HSE run on ordered Mg0.2Zn0.8O (space group Cmc21, no. 36), temperature: 300 finished: HSE06 κph(300 K) along the crystallographic c axis from the Peierls–Boltzmann equation = 32.35 W/(m·K)
HSE run on In2Ti2O7 (space group C2/m, no. 12), temperature: 300 finished: HSE06 κph(300 K) along the crystallographic c axis from the Peierls–Boltzmann equation = 6.56 W/(m·K)
HSE run on Ag2BeSnSe4 (space group I-4, no. 82), temperature: 300 finished: HSE06 κph(300 K) along the crystallographic c axis from the Peierls–Boltzmann equation = 1.22 W/(m·K)
HSE run on LuMoO4 (space group P-1, no. 2), temperature: 300 finished: HSE06 κph(300 K) along the crystallographic c axis from the Peierls–Boltzmann equation = 5.39 W/(m·K)
HSE run on Mg3V2O8 (space group Cmce, no. 64), temperature: 300 finished: HSE06 κph(300 K) along the crystallographic c axis from the Peierls–Boltzmann equation = 8.71 W/(m·K)
HSE run on CdGaSbS (space group Pmn21, no. 31), temperature: 300 finished: HSE06 κph(300 K) along the crystallographic c axis from the Peierls–Boltzmann equation = 9.04 W/(m·K)
HSE run on Cu2CdIn2Se5 (space group Cm), temperature: 300 finished: HSE06 κph(300 K) along the crystallographic c axis from the Peierls–Boltzmann equation = 4.24 W/(m·K)
HSE run on hexagonal perovskite Ba5Ta4O15, temperature: 300 finished: HSE06 κph(300 K) along the crystallographic c axis from the Peierls–Boltzmann equation = 1.81 W/(m·K)
HSE run on Ca2Y2O5 (space group Cmce, no. 64), temperature: 300 finished: HSE06 κph(300 K) along the crystallographic c axis from the Peierls–Boltzmann equation = 3.26 W/(m·K)
HSE run on MgCN2 (space group R-3m, no. 166), temperature: 300 finished: HSE06 κph(300 K) along the crystallographic c axis from the Peierls–Boltzmann equation = 25.84 W/(m·K)
HSE run on chalcopyrite CuBSe2 (space group I-42d, no. 122), temperature: 300 finished: HSE06 κph(300 K) along the crystallographic c axis from the Peierls–Boltzmann equation = 7.06 W/(m·K)
HSE run on Li3AsO4 (space group Pmn21), temperature: 300 finished: HSE06 κph(300 K) along the crystallographic c axis from the Peierls–Boltzmann equation = 16.85 W/(m·K)